Computed values

When the aqueous equilibrium [Hg(NH3)2(H2O)3]²⁺ + NH3 ⇌ [Hg(NH3)3(H2O)2]²⁺ + H2O is calculated with r²SCAN-D4/SMD//B3LYP-D4 with no outer waters (remark: the same calculation in ωB97M-V/SMD missed its lab check; the method's mean absolute error on like measurements is 8.8 log units), the log10 K_assoc at T = 25 °C is 2.2. When the aqueous equilibrium [Co(H2O)6]²⁺ + C2H6O7P2²⁻ ⇌ [Co(C2H6O7P2)(H2O)4] + 2 H2O (ligand, in any protonation state: 1-hydroxyethane-1,1-diphosphonate) is calculated with ωB97M-V/SMD//B3LYP-D4 with 12 explicit outer waters (remark: this method missed its lab check; the method's mean absolute error on like measurements is 1.8 log units), the log10 K_assoc at T = 25 °C is 7.8 and the standard-state reaction Gibbs free energy (25 °C) is -44.4 kJ/mol. When C6H5N3 binding to [Au(H2O)4]³⁺ in water (giving [Au(C6H5N3)(H2O)3]³⁺ + H2O) (ligand, in any protonation state: benzotriazole) is calculated with ωB97M-V/SMD//B3LYP-D4 with 12 explicit outer waters (remark: this method missed its lab check; the method's mean absolute error on like measurements is 1.8 log units), the log10 K_assoc at T = 25 °C is 6.6 and the standard-state reaction Gibbs free energy (25 °C) is -37.9 kJ/mol. We ran ωB97M-V/SMD//B3LYP-D4 with 12 explicit outer waters on the aqueous equilibrium [Ga(H2O)6]³⁺ + HO2⁻ ⇌ [Ga(HO2)(H2O)5]²⁺ + H2O (ligand, in any protonation state: peroxide) (remark: this method missed its lab check; the method's mean absolute error on like measurements is 1.8 log units) and found that its log10 K_assoc at T = 25 °C is 8.3 and its standard-state reaction Gibbs free energy (25 °C) is -47.3 kJ/mol. We ran LC-ωPBE-D3(BJ)/SMD//B3LYP-D4 with no outer waters on ligand substitution in water (C3H5NO2S²⁻ + [Ru(H2O)6]³⁺ ⇌ [Ru(C3H5NO2S)(H2O)3]⁺ + 3 H2O) (ligand, in any protonation state: L-cysteinate) (remark: the same calculation in ωB97M-V/SMD missed its lab check; the method's mean absolute error on like measurements is 8.8 log units) and found that its log10 K_assoc at T = 25 °C is 62.9. We ran ωB97M-V/SMD//B3LYP-D4 with 12 explicit outer waters on the aqueous equilibrium [Ni(H2O)6]²⁺ + C3H4N2 ⇌ [Ni(C3H4N2)(H2O)5]²⁺ + H2O (ligand, in any protonation state: pyrazole) (remark: this method missed its lab check; the method's mean absolute error on like measurements is 1.8 log units) and found that its log10 K_assoc at T = 25 °C is 5.8 and its standard-state reaction Gibbs free energy (25 °C) is -32.9 kJ/mol. When the complex formation equilibrium C3H4N2 + [Pt(H2O)4]²⁺ ⇌ [Pt(C3H4N2)(H2O)3]²⁺ + H2O in aqueous medium (ligand, in any protonation state: pyrazole) is calculated with ωB97M-V/SMD//B3LYP-D4 with 12 explicit outer waters plus a DLPNO-CCSD(T) correction found without them (remark: the same calculation in ωB97M-V/SMD missed its lab check; the method's mean absolute error on like measurements is 2.3 log units), the log10 K_assoc at T = 25 °C is 12.6. We ran ωB97M-V/C-PCM//B3LYP-D4 with no outer waters on the aqueous equilibrium [Co(H3SiO4)(H2O)5]⁺ + H3SiO4⁻ ⇌ [Co(H3SiO4)2(H2O)4] + H2O (ligand, in any protonation state: silicate) (remark: the same calculation in ωB97M-V/SMD missed its lab check) and found that its log10 K_assoc at T = 25 °C is 12.1. When the aqueous equilibrium [Au(H2O)4]³⁺ + C2H3O2⁻ ⇌ [Au(C2H4O2)(OH)(H2O)2]²⁺ + H2O (ligand, in any protonation state: acetate) is calculated with LC-ωPBE-D3(BJ)/SMD//B3LYP-D4 with no outer waters (remark: the same calculation in ωB97M-V/SMD missed its lab check; the method's mean absolute error on like measurements is 8.8 log units), the log10 K_assoc at T = 25 °C is 27.2. When the aqueous equilibrium [In(H2O)6]³⁺ + I⁻ ⇌ [InI(H2O)5]²⁺ + H2O is calculated with ωB97M-V/SMD//B3LYP-D4 with 12 explicit outer waters plus a DLPNO-CCSD(T) correction found without them (remark: the same calculation in ωB97M-V/SMD missed its lab check; the method's mean absolute error on like measurements is 2.3 log units), the log10 K_assoc at T = 25 °C is 3.8. We ran ωB97M-V/C-PCM//B3LYP-D4 with no outer waters on the aqueous equilibrium [Co(HO2)2(H2O)3] + HO2⁻ ⇌ [Co(HO2)3(H2O)3]⁻ (ligand, in any protonation state: peroxide) (remark: the same calculation in ωB97M-V/SMD missed its lab check) and found that its log10 K_assoc at T = 25 °C is 9.6. We ran r²SCAN-D4/SMD//B3LYP-D4 with no outer waters on the reaction of the [Al(C3H2O4)(H2O)4]⁺ cation with the C3H2O4²⁻ dianion in water to produce [Al(C3H2O4)2(H2O)2]⁻ plus 2 H2O (ligand, in any protonation state: malonate) (remark: the same calculation in ωB97M-V/SMD missed its lab check; the method's mean absolute error on like measurements is 8.8 log units) and found that its log10 K_assoc at T = 25 °C is 19.6.